rhombohedral CeThO$_{4}$(0001) slab [R$\bar{3}$m, rhombohedral], terminated at a different atomic plane by r2SCAN+rVV10 -> surface energy 2.26 J/m2